Calculated properties

## Ga$_{2}$O$_{3}$ glass, reaction Ga-O + HCl → Ga-Cl + H-O of one molecule with one Ga-O bond, at one 1.84 Å bond picked for a low transition state, with the attacked Ga bonded to 4 O, and the leaving O to 3 Ga at angles of 94° and 118° to the bond, before the molecule comes
r2SCAN+rVV10 results
remark: a learned potential made the glass
Bader charge of the attacked Ga: 1.92 e
Bader charge of the leaving O: -1.25 e